Calculated properties

Q: What does phonons alone in PBEsol, at 300 K give for ZrNiSiH (P3m1)?
A: The 300 K mean free path of conduction electrons is 4.2 nm.

Q: What does phonons alone in r2SCAN, at 300 K give for Ti5Sn3O (P63/mcm)?
A: The 300 K mean free path of conduction electrons is 3.0 nm.

Q: What does phonons alone in r2SCAN, at 300 K give for ThSe (Pm-3m)?
A: The 300 K mean free path of conduction electrons is 30.7 nm.

Task: estimate the phonons alone in PBEsol, at 300 K result for SrNi2GeSi (I4mm).
Answer: 300 K mean free path of conduction electrons 4.4 nm

Task: estimate the phonons alone in r2SCAN, at 300 K result for C15 CaPt2.
Answer: 300 K mean free path of conduction electrons 5.2 nm

Q: What does phonons alone in PBEsol, at 300 K give for Hf3Zr4Zn (P-6m2)?
A: The 300 K mean free path of conduction electrons is 1.7 nm.

Q: What does phonons alone in PBEsol, at 300 K give for HfSiTe (P4/nmm)?
A: The 300 K mean free path of conduction electrons is 19.6 nm.

Q: What does phonons alone in PBEsol, at 300 K give for VRe (Pm-3m)?
A: The 300 K mean free path of conduction electrons is 12.1 nm.

Q: What does phonons alone in PBEsol, at 300 K give for Cu2Al3 (P-3m1)?
A: The 300 K mean free path of conduction electrons is 19.4 nm.

Task: estimate the phonons alone in r2SCAN, at 300 K result for antiperovskite SrPt3P.
Answer: 300 K mean free path of conduction electrons 2.5 nm

Q: What does phonons alone in PBEsol, at 300 K give for Sc2TlC (P63/mmc)?
A: The 300 K mean free path of conduction electrons is 13.2 nm.

Q: What does phonons alone in PBEsol, at 300 K give for MgHg (Pm-3m)?
A: The 300 K mean free path of conduction electrons is 12.7 nm.

Task: estimate the phonons alone in PBEsol, at 300 K result for MgRh2Al (P4/mmm).
Answer: 300 K mean free path of conduction electrons 38.5 nm

Task: estimate the phonons alone in PBEsol, at 300 K result for Hf2TcAl (Fm-3m).
Answer: 300 K mean free path of conduction electrons 6.0 nm

Q: What does phonons alone in PBEsol, at 300 K give for BaPd2Ge (P63/mmc)?
A: The 300 K mean free path of conduction electrons is 5.6 nm.

Task: estimate the phonons alone in PBEsol, at 300 K result for Rh2P (Fm-3m).
Answer: 300 K mean free path of conduction electrons 24.9 nm

Task: estimate the phonons alone in PBEsol, at 300 K result for RhZr2N2 (I4/mmm).
Answer: 300 K mean free path of conduction electrons 8.9 nm

Task: estimate the phonons alone in PBEsol, at 300 K result for ZrIn2 (Cmmm).
Answer: 300 K mean free path of conduction electrons 10.3 nm

Q: What does phonons alone in PBEsol, at 300 K give for ScRh2In (Fm-3m)?
A: The 300 K mean free path of conduction electrons is 38.9 nm.

Q: What does phonons alone in PBEsol, at 300 K give for ScVB4 (P6/mmm)?
A: The 300 K mean free path of conduction electrons is 19.8 nm.

Task: estimate the phonons alone in PBEsol, at 300 K result for KTi2Bi2H (P4/mmm).
Answer: 300 K mean free path of conduction electrons 7.7 nm

Q: What does phonons alone in PBEsol, at 300 K give for Ag3O (P-31m)?
A: The 300 K mean free path of conduction electrons is 11.6 nm.

Task: estimate the phonons alone in PBEsol, at 300 K result for ZrNi2Al5 (I4/mmm).
Answer: 300 K mean free path of conduction electrons 13.6 nm

Task: estimate the phonons alone in PBEsol, at 300 K result for Sc4N3S (R-3m).
Answer: 300 K mean free path of conduction electrons 15.9 nm

Task: estimate the phonons alone in PBEsol, at 300 K result for TaSi (P213).
Answer: 300 K mean free path of conduction electrons 8.2 nm

Task: estimate the phonons alone in PBEsol, at 300 K result for ZrBe2 (P63/mmc).
Answer: 300 K mean free path of conduction electrons 7.9 nm

Q: What does phonons alone in r2SCAN, at 300 K give for HfOs (Pm-3m)?
A: The 300 K mean free path of conduction electrons is 81.7 nm.

Task: estimate the phonons alone in PBEsol, at 300 K result for RhB (P63/mmc).
Answer: 300 K mean free path of conduction electrons 25.1 nm

Task: estimate the phonons alone in PBEsol, at 300 K result for TiW2C3 (R3m).
Answer: 300 K mean free path of conduction electrons 20.9 nm

Task: estimate the phonons alone in PBEsol, at 300 K result for YbBiSb (Cmcm).
Answer: 300 K mean free path of conduction electrons 8.3 nm

Task: estimate the phonons alone in PBEsol, at 300 K result for ThAs (Fm-3m).
Answer: 300 K mean free path of conduction electrons 8.9 nm

Q: What does phonons alone in PBEsol, at 300 K give for V2TcRu (Fm-3m)?
A: The 300 K mean free path of conduction electrons is 2.9 nm.